Calculated properties

| formula | space group | case | functional | remark | result |
|---|---|---|---|---|---|
| orthorhombic In<sub>3</sub>Au<sub>3</sub>Sr | No. 59 | r2SCAN-optimized geometry with lattice parameters a < b < c | LAK + Boltzmann transport with a constant relaxation time | the same calculation in r2SCAN missed its lab check on Hall coefficients for a constant mean free path; a component's sign depends on the scattering that is assumed | initial slope dρ_H/dB of the ordinary Hall resistivity for B ∥ a at 295 K (negative if electron-like) 4.57 ×10⁻¹⁰ m³/C; normal Hall coefficient at 295 K (low field along b, negative for n-type conduction) 1.08 ×10⁻¹⁰ m³/C; R<sub>H</sub> (ordinary, B → 0, B ∥ c, T = 295 K, negative if electron-like) 0.251 ×10⁻¹⁰ m³/C; orientation-averaged normal Hall coefficient at 295 K (low field, negative for n-type conduction) 1.97 ×10⁻¹⁰ m³/C |
| the reaction HI* → H* + I* on Al/Ni-terminated NiAl(110) | - | - | harmonic transition-state theory on optB88-vdW//rev-vdW-DF2 | the same calculation in rev-vdW-DF2 missed its lab check on barriers; no saddle, as the path falls straight to the products | log10 of the rate constant of the forward reaction in s⁻¹ at 200 °C 12.2; log10 of the rate constant of the forward reaction in s⁻¹ at 300 °C 12.2; log10 of the rate constant of the forward reaction in s⁻¹ at 400 °C 12.2; log10(k<sub>rev</sub>/s⁻¹) at 300 °C, per site at unit coverages 1.1; log10 γ at 300 °C, γ = reaction probability per gas-surface collision 0.0 |
| monoclinic IGZO (InGaZnO<sub>4</sub>) | No. 10 | missing Ga atom paired with H in an interstitial position, ordered-cation model, N↑ − N↓ equivalent to 1 μB at q = -1 and 0 μB at q = -2 | HISS | one charge is never the lowest (negative U); this method missed its lab check | ε(−2/−1) − E<sub>v</sub> 1.81 eV; E<sub>c</sub> − ε(−2/−1) 2.23 eV |
| amorphous HfO<sub>2</sub> surface bearing 6.7 OH groups per nm² | - | tetrakis(tert-butoxo)hafnium adsorbed on a full inhibitor layer of acetylacetone (enol) (bound by Hacac + OH* → C5H7O2* + H2O; 3.3 per nm²), less one molecule per cell,, surface cell area 1.19 nm², p = 10 Pa | transition-state theory on rev-vdW-DF2//r²SCAN+rVV10 | not checked against measurements; crowded by its periodic images; one patch of a glass that a learned potential made; with estimated vibrations | log10(equilibrium coverage) of the molecularly adsorbed species at 250 °C, as a fraction of sites and with reactions neglected -10.6 |